## reaction Al(CH3CH(CH2)CH3)(acac)* → Al(CH3CH(CH2)CH3)* + acac* on Al/Cu-terminated θ-CuAl2(101), acac: acetylacetonate
harmonic transition-state theory on r2SCAN+rVV10//rev-vdW-DF2 results
remark: the same calculation in rev-vdW-DF2 missed its lab check on barriers
decadic logarithm of the forward rate coefficient in s⁻¹ at 200 °C: 0.6
decadic logarithm of the forward rate coefficient in s⁻¹ at 300 °C: 3.1
decadic logarithm of the forward rate coefficient in s⁻¹ at 400 °C: 4.9
lg(k_rev/s⁻¹) at 300 °C, site-normalised, unit coverages: 7.0

## the reaction H2O* + F* → HF* + OH* on Ir(100)
harmonic transition-state theory on r2SCAN+rVV10//rev-vdW-DF2 results
remark: the same calculation in rev-vdW-DF2 missed its lab check on barriers; a lower minimum lies just before the saddle
log10 k_fwd (s⁻¹ per site, unit coverages) at 200 °C: 13.0
log10 k_fwd (s⁻¹ per site, unit coverages) at 300 °C: 12.7
log10 k_fwd (s⁻¹ per site, unit coverages) at 400 °C: 12.4

## the reaction AlH(CH3)2* → Al(CH3)2* + H* on Al/Ni-terminated NiAl(110) precovered with 22.4 Ni per nm², 0.94 nm² cell
harmonic transition-state theory on RPBE//rev-vdW-DF2 results
remark: the surface itself rearranges; the program warned about an electronic state; the layer rearranges into a higher form than its reference, and a lower one may exist; an adsorbed state may be short-lived; it may split as it lands
decadic logarithm of the forward rate coefficient in s⁻¹ at 200 °C: 5.4
decadic logarithm of the forward rate coefficient in s⁻¹ at 300 °C: 6.7
decadic logarithm of the forward rate coefficient in s⁻¹ at 400 °C: 7.7

## reaction Mo(N(CH3)2)4* + H* → Mo(N(CH3)2)3* + HN(CH3)2* on Mo/Si-terminated tetragonal MoSi2(110)
harmonic transition-state theory on r2SCAN+rVV10//rev-vdW-DF2 results
remark: the same calculation in rev-vdW-DF2 missed its lab check on barriers; the saddle is only one stage's, and another may be higher; DFT didn't follow the whole path
log10 k_fwd (s⁻¹ per site, unit coverages) at 200 °C: -0.8
log10 k_fwd (s⁻¹ per site, unit coverages) at 300 °C: 1.6
log10 k_fwd (s⁻¹ per site, unit coverages) at 400 °C: 3.3
lg(k_rev/s⁻¹) at 300 °C, site-normalised, unit coverages: -6.1

## elementary step RhCl(CO)2* → Cl* + Rh(CO)2* on an Si-terminated MnP-type RhSi(011) slab (lattice setting b < a < c) carrying 12.6 preadsorbed Si per nm², 1.58 nm² cell
harmonic transition-state theory on r2SCAN+rVV10//rev-vdW-DF2 results
remark: the same calculation in rev-vdW-DF2 missed its lab check on clean surfaces' barriers; the surface itself rearranges; an adsorbed state may be short-lived; it may split as it lands; the saddle has no imaginary mode on a rigid slab; the search may have missed a lower arrangement of the layer; the saddle is mainly another motion than the bond's breaking; may be too fast, as any rise to the separated fragments isn't counted
decadic logarithm of the forward rate coefficient in s⁻¹ at 200 °C: 7.9
decadic logarithm of the forward rate coefficient in s⁻¹ at 300 °C: 8.7
decadic logarithm of the forward rate coefficient in s⁻¹ at 400 °C: 9.3

## reaction SiH* → H* + Si* on Si-terminated Mo3Si(110) precovered with 8.9 C per nm², 1.35 nm² cell
harmonic transition-state theory on rev-vdW-DF2 results
remark: this method missed its lab check on clean surfaces' barriers; the surface itself rearranges; the layer rearranges into a higher form than its reference, and a lower one may exist; the barrier may be far too high, as the path may not begin at the reactant's lowest pose; may include a further rebuilding of the surface
decadic logarithm of the forward rate coefficient in s⁻¹ at 200 °C: 4.7
decadic logarithm of the forward rate coefficient in s⁻¹ at 300 °C: 6.2
decadic logarithm of the forward rate coefficient in s⁻¹ at 400 °C: 7.2

## reaction Ru(EtCp)(dmpd)* → Ru(dmpd)* + (EtCp)* on Ru(10-15) precovered with 5.9 O per nm², 1.69 nm² cell, dmpd: 2,4-dimethylpentadienyl
harmonic transition-state theory on rev-vdW-DF2 results
remark: this method missed its lab check on clean surfaces' barriers; the layer rearranges into a higher form than its reference, and a lower one may exist; the barrier may be far too high, as the path may not begin at the reactant's lowest pose; the search may have missed a lower arrangement of the layer; may be too fast, as any rise to the separated fragments isn't counted
decadic logarithm of the forward rate coefficient in s⁻¹ at 200 °C: -11.5
decadic logarithm of the forward rate coefficient in s⁻¹ at 300 °C: -7.1
decadic logarithm of the forward rate coefficient in s⁻¹ at 400 °C: -3.9

## reaction Rh(C2H4)2(acac)* → Rh(C2H4)2* + acac* on Rh(111) precovered with 10.2 H per nm², 1.57 nm² cell, acac: acetylacetonate
harmonic transition-state theory on optB88-vdW//rev-vdW-DF2 results
remark: the same calculation in rev-vdW-DF2 missed its lab check on clean surfaces' barriers; may be too fast, as any rise to the separated fragments isn't counted
decadic logarithm of the forward rate coefficient in s⁻¹ at 200 °C: 8.6
decadic logarithm of the forward rate coefficient in s⁻¹ at 300 °C: 9.5
decadic logarithm of the forward rate coefficient in s⁻¹ at 400 °C: 10.1

## reaction NiCp(NO)* → Ni(cyclo[CCHCHCHCH])(NO)* + H* on Ni-terminated δ-Ni2Si(100) (axes b < a < c) precovered with 4.8 I per nm², 1.05 nm² cell
harmonic transition-state theory on optB88-vdW//rev-vdW-DF2 results
remark: the same calculation in rev-vdW-DF2 missed its lab check on clean surfaces' barriers; may be too fast, as any rise to the separated fragments isn't counted
decadic logarithm of the forward rate coefficient in s⁻¹ at 200 °C: 0.4
decadic logarithm of the forward rate coefficient in s⁻¹ at 300 °C: 2.6
decadic logarithm of the forward rate coefficient in s⁻¹ at 400 °C: 4.2
log10(sr) at 300 °C, with sr the reactive sticking coefficient without blocking by the layer: -2.2

## the reaction Ni(PF3)* → Ni* + PF3* on Ni/Si-terminated NiSi(010) (axes b < a < c)
harmonic transition-state theory on RPBE//rev-vdW-DF2 results
remark: the surface itself rearranges; no saddle, as the path falls straight to the products
decadic logarithm of the forward rate coefficient in s⁻¹ at 200 °C: 7.7
decadic logarithm of the forward rate coefficient in s⁻¹ at 300 °C: 8.7
decadic logarithm of the forward rate coefficient in s⁻¹ at 400 °C: 9.4
lg(k_rev/s⁻¹) at 300 °C, site-normalised, unit coverages: 13.1

## reaction Si(CH3)2* → SiCH3* + CH3* on Al/Cu-terminated η2-CuAl(001) (axes b < c < a)
harmonic transition-state theory on optB88-vdW//rev-vdW-DF2 results
remark: the same calculation in rev-vdW-DF2 missed its lab check on barriers
decadic logarithm of the forward rate coefficient in s⁻¹ at 200 °C: 3.4
decadic logarithm of the forward rate coefficient in s⁻¹ at 300 °C: 5.0
decadic logarithm of the forward rate coefficient in s⁻¹ at 400 °C: 6.1
lg(k_rev/s⁻¹) at 300 °C, site-normalised, unit coverages: 1.2

## the reaction Al(C2H5)3Cl* → Al(C2H5)3* + Cl* on Al-terminated Ni2Al3(10-11)
harmonic transition-state theory on r2SCAN+rVV10//rev-vdW-DF2 results
remark: the same calculation in rev-vdW-DF2 missed its lab check on barriers; no saddle, and the path may rise further; a reactant or product has no intact minimum
decadic logarithm of the forward rate coefficient in s⁻¹ at 200 °C: 7.2
decadic logarithm of the forward rate coefficient in s⁻¹ at 300 °C: 8.4
decadic logarithm of the forward rate coefficient in s⁻¹ at 400 °C: 9.3

## dissociation of adsorbed SiH2 into adsorbed SiH and H on Pt(111)
harmonic transition-state theory on r2SCAN+rVV10//rev-vdW-DF2 results
remark: the same calculation in rev-vdW-DF2 missed its lab check on barriers; the saddle is mainly another motion than the bond's breaking
decadic logarithm of the forward rate coefficient in s⁻¹ at 200 °C: 12.8
decadic logarithm of the forward rate coefficient in s⁻¹ at 300 °C: 12.7
decadic logarithm of the forward rate coefficient in s⁻¹ at 400 °C: 12.7
lg(k_rev/s⁻¹) at 300 °C, site-normalised, unit coverages: 3.2

## reaction Hf(MeCp)2(CH3)* → Hf(MeCp)(CH3)* + (MeCp)* on Hf/N-terminated HfN(100)
harmonic transition-state theory on optB88-vdW//rev-vdW-DF2 results
remark: the same calculation in rev-vdW-DF2 missed its lab check on barriers; DFT didn't follow the whole path
decadic logarithm of the forward rate coefficient in s⁻¹ at 200 °C: 6.0
decadic logarithm of the forward rate coefficient in s⁻¹ at 300 °C: 7.4
decadic logarithm of the forward rate coefficient in s⁻¹ at 400 °C: 8.3
lg(k_rev/s⁻¹) at 300 °C, site-normalised, unit coverages: -1.6

## cleavage of SiH3Cl* into SiH3* + Cl* on a NiSi2(111) slab terminated by Si and pre-covered by 1.7 PF3 per nm², 1.15 nm² cell
harmonic transition-state theory on RPBE//rev-vdW-DF2 results
remark: only an estimate, as no saddle converged; the reactant is unbound in this method, so this means little
decadic logarithm of the forward rate coefficient in s⁻¹ at 200 °C: 4.5
decadic logarithm of the forward rate coefficient in s⁻¹ at 300 °C: 5.7
decadic logarithm of the forward rate coefficient in s⁻¹ at 400 °C: 6.5

## loss of one H atom from adsorbed N2H4 to the Mo(110) surface, leaving NH2NH* and H*, at a CH2CHCHCH2 precoverage of 1.8 per nm², 1.12 nm² cell
harmonic transition-state theory on r2SCAN+rVV10//rev-vdW-DF2 results
remark: the same calculation in rev-vdW-DF2 missed its lab check on clean surfaces' barriers; the layer has a lower arrangement that the search missed
decadic logarithm of the forward rate coefficient in s⁻¹ at 200 °C: 9.8
decadic logarithm of the forward rate coefficient in s⁻¹ at 300 °C: 10.4
decadic logarithm of the forward rate coefficient in s⁻¹ at 400 °C: 10.8
lg(k_rev/s⁻¹) at 300 °C, site-normalised, unit coverages: -3.9

## cyclo[CH(SiCl2)CHCHCHCH]* decomposition to (Cp)* and SiCl2* over Si-terminated HfSi(210) (indexed with b < c < a)
harmonic transition-state theory on rev-vdW-DF2 results
remark: this method missed its lab check on barriers
decadic logarithm of the forward rate coefficient in s⁻¹ at 200 °C: 8.3
decadic logarithm of the forward rate coefficient in s⁻¹ at 300 °C: 9.2
decadic logarithm of the forward rate coefficient in s⁻¹ at 400 °C: 9.8
lg(k_rev/s⁻¹) at 300 °C, site-normalised, unit coverages: 5.8

## the reaction Co(acac)2* → Co(acac)* + acac* on Si-terminated CoSi2(111) precovered with 6.1 Co per nm², 1.49 nm² cell, acac: acetylacetonate
harmonic transition-state theory on optB88-vdW//rev-vdW-DF2 results
remark: the same calculation in rev-vdW-DF2 missed its lab check on clean surfaces' barriers; the barrier may be too high, as the path starts above the reactants' lowest state; may be too fast, as any rise to the separated fragments isn't counted
decadic logarithm of the forward rate coefficient in s⁻¹ at 200 °C: 5.1
decadic logarithm of the forward rate coefficient in s⁻¹ at 300 °C: 6.7
decadic logarithm of the forward rate coefficient in s⁻¹ at 400 °C: 7.9
log₁₀ of the surface reaction probability per collision from the gas phase at 300 °C: 0.0

## reaction Ru(chd)(CO)3* → Ru(chd)(CO)2* + CO* on Al-terminated RuAl(100) precovered with 6.2 CH3 per nm², 1.61 nm² cell, chd: 1,3-cyclohexadiene
harmonic transition-state theory on optB88-vdW//rev-vdW-DF2 results
remark: the same calculation in rev-vdW-DF2 missed its lab check on clean surfaces' barriers; may be too fast, as any rise to the separated fragments isn't counted
decadic logarithm of the forward rate coefficient in s⁻¹ at 200 °C: -8.8
decadic logarithm of the forward rate coefficient in s⁻¹ at 300 °C: -5.5
decadic logarithm of the forward rate coefficient in s⁻¹ at 400 °C: -3.2
log10(sr) at 300 °C, with sr the reactive sticking coefficient without blocking by the layer: -16.7

## the reaction H2* → 2 H* on Si-terminated PtSi(011) (axes b < a < c) precovered with 11.4 F per nm², 1.58 nm² cell
harmonic transition-state theory on optB88-vdW//rev-vdW-DF2 results
remark: the same calculation in rev-vdW-DF2 missed its lab check on clean surfaces' barriers; the surface itself rearranges; the layer rearranges into a lower form than its reference; an adsorbed state may be short-lived; the layer has a lower arrangement that the search missed; counts from the reactant's rearranged layer; the search may have missed a lower arrangement of the layer; may include a further rebuilding of the surface; the layer is metastable
decadic logarithm of the forward rate coefficient in s⁻¹ at 200 °C: -5.6
decadic logarithm of the forward rate coefficient in s⁻¹ at 300 °C: -2.9
decadic logarithm of the forward rate coefficient in s⁻¹ at 400 °C: -0.9

## formation of Ti(NH2)* and CH3CH(CH3)OH* from Ti(CH3CH(CH3)OH)(NH2)* on TiN(100) terminated by both N and Ti atoms
harmonic transition-state theory on RPBE//rev-vdW-DF2 results
remark: only an estimate, as no saddle converged
decadic logarithm of the forward rate coefficient in s⁻¹ at 200 °C: 6.4
decadic logarithm of the forward rate coefficient in s⁻¹ at 300 °C: 7.5
decadic logarithm of the forward rate coefficient in s⁻¹ at 400 °C: 8.2

## reaction Co(acac)2* → Co(CH3C(O)CHC(CH2)O)(acac)* + H* on Co/Si-terminated CoSi(100) precovered with 20.5 Co per nm², 1.56 nm² cell, acac: acetylacetonate
harmonic transition-state theory on rev-vdW-DF2 results
remark: this method missed its lab check on clean surfaces' barriers; may be too fast, as any rise to the separated fragments isn't counted
decadic logarithm of the forward rate coefficient in s⁻¹ at 200 °C: 10.0
decadic logarithm of the forward rate coefficient in s⁻¹ at 300 °C: 10.3
decadic logarithm of the forward rate coefficient in s⁻¹ at 400 °C: 10.6
log₁₀ of the surface reaction probability per collision from the gas phase at 300 °C: 0.0

## dissociation of Al(acac)(CH3)2* into Al(CH3)2* and acac* (acac = acetylacetonate) at Co(0001), acac: acetylacetonate
harmonic transition-state theory on optB88-vdW//rev-vdW-DF2 results
remark: the same calculation in rev-vdW-DF2 missed its lab check on barriers; a lower path, on which other bonds change too, may exist; only an estimate, as no saddle converged; further bonds break past the saddle
decadic logarithm of the forward rate coefficient in s⁻¹ at 200 °C: -2.4
decadic logarithm of the forward rate coefficient in s⁻¹ at 300 °C: 0.3
decadic logarithm of the forward rate coefficient in s⁻¹ at 400 °C: 2.1
lg(k_rev/s⁻¹) at 300 °C, site-normalised, unit coverages: 6.3
log₁₀ of the surface reaction probability per collision from the gas phase at 300 °C: -8.6

## CH3C(CH2)CH3* → CH3C(CH)CH3* + H* on the Si-terminated Mo5Si3(110) surface
harmonic transition-state theory on RPBE//rev-vdW-DF2 results
decadic logarithm of the forward rate coefficient in s⁻¹ at 200 °C: 4.3
decadic logarithm of the forward rate coefficient in s⁻¹ at 300 °C: 5.8
decadic logarithm of the forward rate coefficient in s⁻¹ at 400 °C: 6.8
lg(k_rev/s⁻¹) at 300 °C, site-normalised, unit coverages: 7.9
log₁₀ of the surface reaction probability per collision from the gas phase at 300 °C: -8.5